Calculated properties

MACE-MPA-0 (machine-learned potential) run on Ti2ScN (R3m) (remark: without LO-TO splitting) finished: highest-frequency Γ mode without LO–TO splitting = 513 1/cm
PBEsol run on ZnInGeAs3 (Cm, #8) finished: atomic volume = 24.3 Å3/atom
HSE06 run on Ti2HfIr2CoAl2 (P-4m2, #115) finished: atomic volume = 14.7 Å3/atom
HSE06 run on CrPt4PdP (P4/mmm, #123) finished: net magnetic moment μ = 0.49 μ_B/atom
PBEsol+SOC run on UPd5Al2 (I4/mmm, #139) finished: D(E) averaged from about 0.2 eV below to about 0.2 eV above EF = 1.058 states/eV per atom, highest spin magnetic moment among all atomic sites = 1.615 μ_B, maximum absolute local orbital moment = 2.897 μ_B
rVV10 run on Sn3CuO4 (Amm2, #38) finished: atomic volume = 18.3 Å3/atom
PET-OMAD-S (machine-learned potential) run on Cd2Ga2Sn3 (C2/c), P-1 order with 75% unlike pairs finished: max. Γ phonon freq. (computed cell) = 151.9 1/cm
EAM (force field) run on Pd5Cu (P4/mmm, #123) finished: C44 = 72.86 GPa, polycrystalline Poisson's ratio ν (Hill average) = 0.377, speed of sound (longitudinal, polycrystalline) = 4.609 km/s, polycrystalline transverse sound velocity = 2.050 km/s, elastic Debye temperature θD = 283.5 K